Q: What does DD-PBE0 on HSE06 geometries give for the Sc–Ti complex (Sc_Zr–Ti_Zr) in monoclinic zirconia (charge 0, spin 1/2, about C1 symmetry, nucleus: O with 2 Zr at 2.18 to 2.26 Å and 1 Sc at 2.19 Å, with the most spin) (remark: a lower, rearranged state exists)?
A: The ¹⁷O hyperfine coupling (A_xx + A_yy + A_zz)/3 is -40.4 MHz, the anisotropic ¹⁷O hyperfine coupling constant b (A∥ = a + 2b) is -118 MHz, the ¹⁷O quadrupole coupling constant is -13.8 MHz and the N↑ − N↓ in the atom's Voronoi cell is 0.792 electrons.

Task: estimate the RPBE//r2SCAN+rVV10 result for the etch step (*As)2(*AsH)InBr → the surface without it + InBr(g) (InBr leaving; once the site has reacted with 1 HBr) on bare InAs(110) (1.57 nm² cell) (remark: not checked against measurements).
Answer: overall reaction energy to the desorbed products 1.25 eV

Task: estimate the r2SCAN+rVV10 result for the removal of one surface atom as AlF3(g) on AlN(0001) with three F for every four top Al atoms, after adsorption of 1.0 HF per nm² (1.00 nm² cell) (remark: not checked against measurements; a rebuilt layer, which a real surface needn't reach; an upper bound; the polar slab has an unscreened field).
Answer: ΔE_removal at the most favorable site found, with any ligands drawn from the surface 6.20 eV

Q: What does DFT-LDA give for a ZnBr2/PtSe2 bilayer with CdI2-type ZnBr2 over PtSe2, antiparallel, in AbC AcB stacking (sites lettered from the bottom, anions in capitals, strained to a common lattice) (remark: not checked against measurements)?
A: The vacuum-aligned VBM (upper-side vacuum) is -5.597 eV and the vacuum-aligned CBM (top-side vacuum reference) is -4.213 eV.

Q: What does r2SCAN+rVV10 give for the reaction O-H* + SiMe2Cl2 → O-SiMe2Cl* + HCl (first ligand exchange) on SiO2(101) (α-cristobalite, 4.9 single silanols/nm²) (1.63 nm² cell)?
A: The computed HOMO–LUMO gap of the thin slab before reaction (including surface states) is 6.71 eV, the computed band gap of the thin slab at the transition state (surface states included) is 5.78 eV and the computed energy gap of the reacted thin slab including surface states once any gaseous product has left is 6.40 eV.

Task: estimate the r2SCAN molecular dynamics result for the recoil ejection of HfBr2 from the surface of initially bare monoclinic HfO2(-111), then modified (O replaced by 2 Br: 5.3 per nm²) (kick along the outward normal to the group HfBr2 as a whole, which has 3 Hf-Br and 1 Hf-O bonds to the surface and whose Hf lies 2.07 Å below the highest atom, 1.31 nm² cell at 0 K) (remark: not checked against measurements; it probably comes clear as an ion, and the cost of making it neutral is counted; may be off, as the trajectory didn't conserve energy well).
Answer: estimated outward kinetic energy of the ejected HfBr3O after a recoil of 12.2 eV 0.15 eV

Q: What does HISS give for the N-decorated V_O near the interface between amorphous HfO2 and monolayer WS2 (1.1 Å into the amorphous HfO2 from interface 1) (remark: one site in one model; the same calculation in HSE06 missed its lab check)?
A: The ε(+1/-1) − E_VBM (monolayer WS2) is 1.81 eV.

Task: estimate the transition-state theory on RPBE//r2SCAN+rVV10 result for the reaction SiH2Cl2(g) → SiHCl2* + H* (dissociative adsorption) at two top atoms that face each other across a trough (bare Si and bare Si) on otherwise H-passivated Si(110) surface (1.25 nm² cell) (remark: r2SCAN+rVV10 missed its lab check on barriers; a barrierless path may exist).
Answer: log10(rate/s⁻¹) per free site from the gas at 1 Torr, 400 °C -1.7, log10(rate/s⁻¹) per free site from the gas at 1 Torr, 600 °C -0.8, log10(rate/s⁻¹) per free site from the gas at 1 Torr, 800 °C -0.2 and log10(rate/s⁻¹) per free site from the gas at 1 Torr, 1000 °C 0.2